SnSi5C6 (P3m1) (+2% uniaxial strain along [0001]) was studied in DFT (PBE), where its strain energy equals 6.428 meV/atom and its σ (uniaxial, tension positive) equals 9.003 GPa. orthorhombic Hf2CaO5 (Cmcm, no. 63) (+0.75% biaxial strain in the (001) plane) was studied in MACE-MPA-0 (machine-learned potential), where its strain energy equals 1.448 meV/atom and its average in-plane stress (σxx + σyy)/2 (tensile > 0) equals 2.089 GPa. Zn2SeTe (P-4m2) (+2% uniaxial strain along [110]) was studied in Stillinger-Weber (force field), where its strain energy equals 2.086 meV/atom and its σ (uniaxial, tension positive) equals 1.320 GPa. Within Tersoff (force field), monoclinic ordered Ge0.1875Si0.8125 (Pm, no. 6) (+1.5% biaxial strain in the (001) plane) is found to have a strain energy of 5.908 meV/atom and an average in-plane stress (σxx + σyy)/2 (tensile > 0) of 3.015 GPa. hexagonal La8Te (P-62m, no. 189) (+1.5% biaxial strain in the (11-20) plane) was studied in PET-OMat-S (machine-learned potential), where its strain energy equals 2.293 meV/atom and its average in-plane stress (σxx + σyy)/2 (tensile > 0) equals 0.659 GPa. Within MACE-MPA-0 (machine-learned potential), orthorhombic AlYO3 (Imma, no. 74) (+2% biaxial strain in the (001) plane) is found to have a strain energy of 8.329 meV/atom and an average in-plane stress (σxx + σyy)/2 (tensile > 0) of 6.191 GPa. trigonal CuAg2Co5 (P3m1, no. 156) (-1.5% biaxial strain in the (0001) plane) was studied in EAM (force field), where its strain energy equals 4.917 meV/atom and its average in-plane stress (σxx + σyy)/2 (tensile > 0) equals -4.199 GPa. Within DFT (PBE), monoclinic ZrO2 (P21/c) (+3% biaxial strain in the (001) plane, other dimensions held) is found to have a strain energy of 28.37 meV/atom and an average in-plane stress (σxx + σyy)/2 (tensile > 0) of 11.79 GPa.